- Al4BNP4 in R3m: mBEEF computed band gap 1.1 eV
- CaZn2SiGe in Cmcm: r²SCAN+SOC computed band gap 0.0 eV